When an O dangling bond (backed by one Si) with added H near the interface of amorphous SiO2 on monolayer MoS2 (0.7 Å into the amorphous SiO2 from interface 2) is calculated with HSE06+D3(BJ) (remark: one site in one model; includes a wider rearrangement of the stack; the defect moves or rebonds away from this site; a lower structure may be missing; this method missed its lab check), the binding energy (positive if bound) relative to interstitial H 5.1 Å into the amorphous SiO2 (Fermi level at the VBM of monolayer MoS2) is 1.55 eV.
When the surface reaction NH3_ads → NH2_ads + H_ads on Mo(110) with 3.6 × 10¹⁴ cm⁻² of preadsorbed PF3 (1.12 nm² cell) is calculated with optB88-vdW//rev-vdW-DF2 (remark: not checked against measurements), the reaction energy (each species adsorbed separately) is -0.61 eV.
We ran HSE06 on r2SCAN geometries on an O atom (bonded to 3 In and 1 Ga; 3.77 Å from the defect) at interstitial H (charge +1; as a hydroxyl; nearest metals Ga at 2.5 Å, Ga at 2.6 Å, Ga at 2.8 Å, Ga at 2.9 Å and In at 3.1 Å) in indium gallium oxide (amorphous, 1 In per 2 Ga) (remark: such values missed their lab check; a learned potential made the glass; includes a lasting rearrangement of the glass) and found that its quadrupole coupling C_Q of ¹⁷O is -1.49 MHz.
When a complex of substitutional Bi and substitutional Te in silicon-I (charge 0, spin 1/2, about C3v symmetry, nucleus: Bi with 3 Si at 2.62 to 2.63 Å and 1 Te at 3.21 Å, part of the defect, 3.99 Å from the atom with the most spin) is calculated with DFT-HSE06 (remark: probably depends on the cell's size; rough, as it's sensitive to the k-mesh; the isotropic part lacks core polarization), the principal ²⁰⁹Bi hyperfine value (smallest in size) is -54.0 MHz, the principal ²⁰⁹Bi hyperfine value (middle in size) is -64.0 MHz and the principal ²⁰⁹Bi hyperfine value (largest in size) is -64.0 MHz.
We ran HSE06 ΔSCF on r2SCAN+rVV10 geometries on a surface Ti atom (bonded to 6 O; 1.5 Å below the adsorbate-free surface's top heavy atom) beside intact adsorbed MoO2Cl2 on TiO2(001) (anatase, hydroxylated, terminal OH at 4.7 nm⁻²) (coverage 0.78 per nm²) (remark: its lab check passed, but had no case like this; the real surface's full reconstruction is left out; its calibration, in a metal, may not carry over; less sure for a transition metal in a compound) and found that its core-level Ti 2p3/2 binding energy (from the vacuum level of the adsorbate-free surface, calibrated to one measured line) is 463.64 eV.
When a Zn atom (bonded to 4 O at 1.90 to 2.13 Å) in In-Ga-Zn oxide (amorphous, 1:1:4 metal atomic ratio) (defect-free, quenched sample 5) is calculated with DFT-r2SCAN (remark: such values missed their lab check; a learned potential made the glass), the quadrupole coupling C_Q of ⁶⁷Zn is 46.3 MHz and the field-gradient asymmetry η is 0.23.
When OH/diamond(111) with 1 ML of H atop the surface C atoms (coverage 1.14 per nm², reacted: OH2 (with H from the surface, unbound)) is calculated with ωB97M-V//r2SCAN+rVV10 (remark: not checked against measurements), the reactive adsorption energy from the gas (negative if exothermic) is -1.01 eV.
When an O atom (bonded to 4 Zn; 3.68 Å from the defect) at interstitial H (charge -1; as a hydroxyl; nearest metals Zn at 2.3 Å, Zn at 2.3 Å, Zn at 2.4 Å, Zn at 2.4 Å and Zn at 2.5 Å) in gallium zinc oxide (amorphous, 1 Ga per 5 Zn) is calculated with LAK on r2SCAN geometries (remark: such values missed their lab check; a learned potential made the glass; it may ionize in a larger cell; metals trap two of the electrons, and in HSE06 such forms are almost never as stable as charge +1; includes a lasting rearrangement of the glass; the sign means little, as η is near 1), the quadrupole coupling C_Q of ¹⁷O is 1.73 MHz.
When an O atom (bonded to 1 Ga and 2 Zn; 3.63 Å from the defect) at interstitial H (charge +1; as a hydroxyl; nearest metals Ga at 2.2 Å, Zn at 2.3 Å, Zn at 2.3 Å, Zn at 2.7 Å and Zn at 2.8 Å) in amorphous In-Ga-Zn oxide (In:Ga:Zn = 1:3:6) is calculated with HSE06 on r2SCAN geometries (remark: such values missed their lab check; a learned potential made the glass; includes a lasting rearrangement of the glass), the quadrupole coupling C_Q of ¹⁷O is 5.73 MHz.
We ran DFT-HSE06 on an interfacial Al dangling bond backed by three N, with Cl added, in Si3N4 on the polar faces of Al0.25Ga0.75N (0.7 Å into the Al0.25Ga0.75N from interface 1, the metal face, (0001), of Al0.25Ga0.75N against Si3N4) (remark: one site in one model; the site was built around H, so may be tight; a lower structure may be missing; not checked against measurements) and found that its binding energy (positive if bound) relative to a free Cl atom (charge 0 before and after) is 3.48 eV, its binding energy (positive if bound) relative to a free Cl atom (Fermi level at the VBM of Al0.25Ga0.75N) is 0.29 eV, its binding energy (positive if bound) relative to a free Cl atom (Fermi level at mid-gap of Al0.25Ga0.75N) is 2.15 eV and its binding energy (positive if bound) relative to a free Cl atom (Fermi level at the CBM of Al0.25Ga0.75N) is 3.48 eV.
We ran DD-PBE0 on HSE06 geometries on Mg on Si's site next to interstitial F in 4H-SiC (P63mc) (4H polytype, charge +1, spin 1, on the quasi-cubic site of Si, about Cs symmetry, nucleus: C with 4 Si at 1.88 to 1.90 Å, 2.82 Å from the atom with the most spin, mean of 2 alike) and found that its isotropic ¹³C hyperfine coupling a is 5.87 MHz, its axial ¹³C hyperfine coupling b (A∥ = a + 2b) is 3.49 MHz and its net spin on the atom (in its Voronoi cell) is 0.060 electrons.
We ran DFT-r2SCAN on W5Si3 (I4/mcm) (W5Si3-type structure, in tension along [001], other stresses relaxed) (remark: past the first instability in r2SCAN) and found that its volume change (at 22.5% tensile strain) is 12.0 %, its volume change (at 25% tensile strain) is 13.5 %, its volume change (at 27.5% tensile strain) is 15.0 %, its volume change (at 30% tensile strain) is 16.5 %, its volume change (at 32.5% tensile strain) is 18.1 % and its volume change (at 35% tensile strain) is 19.7 %.
We ran r2SCAN ΔSCF on r2SCAN+rVV10 geometries on a Hf atom (in C12H33HfN4; bonded to 4 N, and to O of the surface) of reacted Hf(NEtMe)4 (turned into C12H33HfN4 (with H from the slab, on O)) on hydroxyl-terminated bixbyite In2O3(111) with 3.4 bridging OH groups per square nanometer (coverage 0.56 per nm²) (remark: its lab check passed, but had no case like this; its calibration, in a metal, may not carry over; other products may be lower; less sure for a transition metal in a compound) and found that its core-level Hf 4f7/2 binding energy (from the vacuum level of the adsorbate-free surface, calibrated to one measured line) is 20.38 eV.
We ran HSE06 ΔSCF on r2SCAN+rVV10 geometries on a surface Ge atom (bonded to 3 Ge, and to O of the adsorbate; 0.6 Å below the adsorbate-free surface's top heavy atom; one of 2 alike) beside intact adsorbed O3 on clean Ge(100)-p(2×2) with buckled dimers (coverage 0.78 per nm²) (remark: a 3p hole stands in for the 3d one; at best metastable, as a reacted form is lower) and found that its core-level Ge 3d5/2 binding energy (from the vacuum level of the adsorbate-free surface, calibrated to one measured line) is 34.04 eV and its core-level Ge 3d5/2 binding-energy shift (relative to the substrate's own line) is 0.22 eV.
We ran optB86b-vdW on r2SCAN geometries on Cu migration by the vacancy mechanism in RhAl (Pm-3m) (on Al's site, paired with a vacancy of Al) (remark: not checked against measurements) and found that its solute-vacancy binding energy (positive if they attract) is -0.14 eV.
When the gas-phase ligand exchange HfI4 + SiH(CH3)3 → HfHI3 + SiI(CH3)3 is calculated with transition-state theory with Eckart tunneling on r2SCAN-D4//ωB97X-D3(BJ) (remark: not checked against measurements), the log10 of the rate constant in cm³ molecule⁻¹ s⁻¹ (100 °C, high-pressure limit) is -28.7, the log10 of the rate constant in cm³ molecule⁻¹ s⁻¹ (200 °C, high-pressure limit) is -25.8, the log10 of the rate constant in cm³ molecule⁻¹ s⁻¹ (300 °C, high-pressure limit) is -23.9 and the log10 of the rate constant in cm³ molecule⁻¹ s⁻¹ (400 °C, high-pressure limit) is -22.5.